Simulation summary

crystal, symmetry, theory, remark, result
GaPtHfLi, "F-43m, cubic", GGA-PBEsol, -, elastic constant C44 112.1 GPa; Poisson's ratio (Hill average) 0.289; longitudinal speed of sound in a polycrystal 4.487 km/s; transverse speed of sound in a polycrystal 2.444 km/s; elastic Debye temperature 328.1 K
VW3, "P4/mmm, tetragonal", PET-OMAD-S (machine-learned potential), -, elastic constant C44 102.2 GPa; Poisson's ratio (Hill average) 0.329; longitudinal speed of sound in a polycrystal 4.935 km/s; transverse speed of sound in a polycrystal 2.494 km/s; elastic Debye temperature 337.2 K
CaNa2SbH, "P4/mmm, tetragonal", PET-MAD-S 1.6 (machine-learned potential), -, elastic constant C44 28.50 GPa; Poisson's ratio (Hill average) 0.151; longitudinal speed of sound in a polycrystal 4.618 km/s; transverse speed of sound in a polycrystal 2.960 km/s; elastic Debye temperature 348.6 K
Zn2HfGe, "P4/mmm, tetragonal", PET-MAD-S 1.6 (machine-learned potential), -, elastic constant C44 56.24 GPa; Poisson's ratio (Hill average) 0.269; longitudinal speed of sound in a polycrystal 4.374 km/s; transverse speed of sound in a polycrystal 2.458 km/s; elastic Debye temperature 323.0 K
BiMn2, "P4/nmm, tetragonal", r²SCAN, not the ground state; doubtful, elastic constant C44 21.54 GPa; Poisson's ratio (Hill average) 0.270; longitudinal speed of sound in a polycrystal 3.183 km/s; transverse speed of sound in a polycrystal 1.786 km/s; elastic Debye temperature 217.1 K
PdMg2H4, "I4/mmm, tetragonal", MACE-MPA-0 (machine-learned potential), -, elastic constant C44 27.01 GPa; Poisson's ratio (Hill average) 0.283; longitudinal speed of sound in a polycrystal 5.402 km/s; transverse speed of sound in a polycrystal 2.972 km/s; elastic Debye temperature 472.3 K
PtTa, "P4/mmm, tetragonal", PET-OMat-S (machine-learned potential), -, elastic constant C44 148.4 GPa; Poisson's ratio (Hill average) 0.279; longitudinal speed of sound in a polycrystal 4.570 km/s; transverse speed of sound in a polycrystal 2.531 km/s; elastic Debye temperature 330.4 K
YCo2P2, I4/mmm, PET-OMat-S (machine-learned potential), -, elastic constant C44 108.3 GPa; Poisson's ratio (Hill average) 0.238; longitudinal speed of sound in a polycrystal 6.582 km/s; transverse speed of sound in a polycrystal 3.860 km/s; elastic Debye temperature 530.8 K
GaGd3O, "P-4m2, tetragonal", GGA-PBEsol, -, elastic constant C44 43.74 GPa; highest zone-centre vibration of the computed cell 432.4 cm⁻¹; largest spin moment on one atom 6.904 μB; Poisson's ratio (Hill average) 0.253; longitudinal speed of sound in a polycrystal 4.171 km/s; transverse speed of sound in a polycrystal 2.399 km/s
PtLaSb, "P63mc, hexagonal", MACE-MPA-0 (machine-learned potential), -, elastic constant C44 36.91 GPa; Poisson's ratio (Hill average) 0.326; longitudinal speed of sound in a polycrystal 3.635 km/s; transverse speed of sound in a polycrystal 1.847 km/s; elastic Debye temperature 208.0 K
Sc6O, "P-31m, trigonal", SevenNet-l3i5 (machine-learned potential), -, elastic constant C44 40.26 GPa; Poisson's ratio (Hill average) 0.363; longitudinal speed of sound in a polycrystal 7.589 km/s; transverse speed of sound in a polycrystal 3.524 km/s; elastic Debye temperature 433.2 K
Ga2In3P3Sb2, "R3m, rhombohedral", PET-OMat-S+D3(BJ) (machine-learned potential), -, elastic constant C44 17.94 GPa; Poisson's ratio (Hill average) 0.325; Vickers hardness (empirical estimate) 3.195 GPa; longitudinal speed of sound in a polycrystal 3.995 km/s; transverse speed of sound in a polycrystal 2.036 km/s; elastic Debye temperature 227.3 K
RuLiP2O6, "R3, rhombohedral", GGA-PBEsol, -, elastic constant C44 -1.23 GPa; largest spin moment on one atom 0.639 μB
MgCa2F6, P-31m, PET-MAD-S 1.6+D3(BJ) (machine-learned potential), -, elastic constant C44 51.08 GPa; Poisson's ratio (Hill average) 0.306; longitudinal speed of sound in a polycrystal 6.542 km/s; transverse speed of sound in a polycrystal 3.456 km/s; elastic Debye temperature 485.8 K
Al2TiHf, "P4/mmm, tetragonal", SevenNet-0 (machine-learned potential), -, elastic constant C44 59.58 GPa; Poisson's ratio (Hill average) 0.373; longitudinal speed of sound in a polycrystal 4.857 km/s; transverse speed of sound in a polycrystal 2.187 km/s; elastic Debye temperature 282.4 K
ZnCuPtSr, "R3m, rhombohedral", PET-OMAD-S (machine-learned potential), -, elastic constant C44 13.66 GPa; Poisson's ratio (Hill average) 0.315; longitudinal speed of sound in a polycrystal 3.478 km/s; transverse speed of sound in a polycrystal 1.808 km/s; elastic Debye temperature 218.4 K
Ti4WIn3, P4/mmm, PET-OMat-S (machine-learned potential), -, elastic constant C44 74.83 GPa; Poisson's ratio (Hill average) 0.293; longitudinal speed of sound in a polycrystal 4.589 km/s; transverse speed of sound in a polycrystal 2.485 km/s; elastic Debye temperature 311.3 K
Na3ClF2, "P-3m1, trigonal", PET-MAD-S 1.6 (machine-learned potential), -, elastic constant C44 30.32 GPa; Poisson's ratio (Hill average) 0.247; longitudinal speed of sound in a polycrystal 5.327 km/s; transverse speed of sound in a polycrystal 3.087 km/s; elastic Debye temperature 412.4 K
CuZrMg2, "P4/mmm, tetragonal", SevenNet-0 (machine-learned potential), doubtful: it relaxed to a cell whose proportions differ from the given one's by over 8%, elastic constant C44 36.46 GPa; Poisson's ratio (Hill average) 0.372; longitudinal speed of sound in a polycrystal 4.458 km/s; transverse speed of sound in a polycrystal 2.009 km/s; elastic Debye temperature 256.7 K
Ga4P2BiSb, P-4m2, PET-OMAD-S (machine-learned potential), -, elastic constant C44 37.60 GPa; Poisson's ratio (Hill average) 0.281; longitudinal speed of sound in a polycrystal 4.148 km/s; transverse speed of sound in a polycrystal 2.289 km/s; elastic Debye temperature 261.0 K
calcium magnesium silicide, "P4/nmm, tetragonal", PET-OMAD-S (machine-learned potential), -, elastic constant C44 37.28 GPa; Poisson's ratio (Hill average) 0.192; longitudinal speed of sound in a polycrystal 6.627 km/s; transverse speed of sound in a polycrystal 4.093 km/s; elastic Debye temperature 474.6 K
Al3BAs3Sb, "P3m1, trigonal", MACE-MPA-0 (machine-learned potential), -, elastic constant C44 26.06 GPa; Poisson's ratio (Hill average) 0.323; Vickers hardness (empirical estimate) 4.433 GPa; longitudinal speed of sound in a polycrystal 5.273 km/s; transverse speed of sound in a polycrystal 2.697 km/s; elastic Debye temperature 318.4 K
BaNa2P2, "I4/mmm, tetragonal", PET-OMAD-S (machine-learned potential), -, elastic constant C44 26.27 GPa; Poisson's ratio (Hill average) 0.205; longitudinal speed of sound in a polycrystal 4.455 km/s; transverse speed of sound in a polycrystal 2.712 km/s; elastic Debye temperature 307.8 K
Zn2ZrMg, "P4/mmm, tetragonal", PET-MAD-S 1.6 (machine-learned potential), -, elastic constant C44 64.32 GPa; Poisson's ratio (Hill average) 0.299; longitudinal speed of sound in a polycrystal 4.606 km/s; transverse speed of sound in a polycrystal 2.467 km/s; elastic Debye temperature 313.3 K